First-principles data

Formula	Space group	System	Method	Remark	Result	experimental value
Mn3Ge	P63/mmc	-	DFT-PBEsol	-	cell volume per atom 11 Å³/atom	-
KSbF4	C2	-	DFT (r2SCAN)	doubtful: two programs disagree under PBEsol	cell parameter a 7.645 Å; unit cell dimension c 6.334 Å; conventional unit cell angle β 107.0 degrees	-
SmMn₂Sn₂	#139	using the SmMn₂Ge₂ cell parameters	HISS	-	calculated band-gap energy 0.0 eV	-
CsRb₂RhO₄	#119	-3% [001] uniaxial strain	PBEsol+DMFT	-	calculated band-gap energy 0.0 eV	-
Ba2MgB2O6	R-3m	-	WC	-	electron band mass 0.50 m0	-
ordered Ta₀.₂₅Nb₀.₇₅Pt₂	#71	-	hybrid DFT (HSE06)	-	cell volume per atom 16 Å³/atom	-
NaBaLaBr₆	#143	under biaxial strain of +0.5% in the (0001) plane	DFT-PBEsol	-	calculated band-gap energy 3.2 eV	-
Zn₆STe₅	#156	under biaxial strain of +3% in the (101̄0) plane	DFT (LDA)	-	calculated band-gap energy 0.3 eV	-
K₂Sb₂TeSe₃	#1	-	B3LYP	-	calculated smallest direct gap 2.319 eV	-
Ni4Pt4Cu	I4/mmm	-1.5% biaxial strain in the (110) plane	DFT-PBEsol	-	magnetic moment 0.4 Bohr magnetons per atom	-
CrN	#139	under biaxial strain of +2% in the (110) plane	DFT (LDA)	-	D(E) averaged from about 0.4 eV below to about 0.4 eV above EF 0.913 states/eV per atom; maximum atom-resolved spin moment 2.068 μB	unstrained CrN (phase not stated): ordered moment 2.36 μB (for Cr, 4.2 K, low-temperature distorted phase, neutron diffraction)
Zn2InAl3O8	Cm	-	MACE-MPA-0 (machine-learned potential)	-	bulk modulus 177 GPa	-
1T-HfS₂	#164	-	DFT (LDA)	-	calculated smallest direct gap 1.698 eV	-
CrMnCo₄Al₂	#166	-	DFT-PBEsol	-	enthalpy of formation -0.3 eV per atom	-
VFeIrNi	Pmmm	-	DFT-PBEsol	doubtful	D(E) averaged from about 0.2 eV below to about 0.2 eV above EF 0.606 states/eV per atom; average vF 3.257 10⁵ m/s; spin polarization around the Fermi energy -41.87 %; maximum atom-resolved spin moment 2.064 μB	-
L12 LuPd₃	-	-	rev-vdW-DF2	-	elastic tensor component C44 84.77 GPa; Voigt-Reuss-Hill Poisson ratio ν_VRH 0.309; longitudinal wave velocity of the polycrystalline aggregate 4.415 km/s; polycrystalline shear wave velocity 2.320 km/s; Debye temperature (elastic) 302.5 K	-
GaBN₂	#51	-	rev-vdW-DF2	-	electron band mass 0.48 m0	-
Nb₂Cr₄Mo₃	#164	-	MS-B86bl	-	calculated band-gap energy 0.0 eV	-
Nb2VPt	P42/mmc	spins ferromagnetic	OFR2	-	D(E) averaged from about 0.4 eV below to about 0.4 eV above EF 1.012 states/eV per atom; spin polarization around the Fermi energy 10.87 %; maximum atom-resolved spin moment 0.625 μB	-
InMnVF₆	#149	-	MACE-MPA-0 (machine-learned potential)	without LO-TO splitting	highest phonon wavenumber at q = 0 (without LO–TO splitting) 481 1/cm	-
PuGa₂	#191	+2.25% biaxial strain in (112̄0), no Poisson relaxation	WC	-	D(E) averaged from about 0.2 eV below to about 0.2 eV above EF 1.939 states/eV per atom; average vF 1.461 10⁵ m/s; spin polarization around the Fermi energy 69.15 %; maximum atom-resolved spin moment 5.016 μB	-
Ta₃Nb₂Ru₃	#65	-	PET-OMat-S (machine-learned potential)	-	arithmetic mean of the Voigt and Reuss shear moduli 82.95 GPa; modulus of elasticity (Hill average) 221.5 GPa; Voigt-Reuss-Hill Poisson ratio ν_VRH 0.335; longitudinal wave velocity of the polycrystalline aggregate 5.075 km/s; polycrystalline shear wave velocity 2.527 km/s; Debye temperature (elastic) 331.7 K	-
Sn₄S₆TeSe	#6	-	rev-vdW-DF2	-	cell volume per atom 26 Å³/atom	-
AgHfNbC	P2/m	-	DFT-PBEsol	-	cell volume per atom 15 Å³/atom	-